r²SCAN+rVV10 gives rhenium hexachloride (P-31m) (-2% (0001) biaxial strain) a volume of 22.8 Å3/atom.

DFT (r2SCAN) predicts that AuCuBr6 (R-3) has a volume of 26.9 Å3/atom.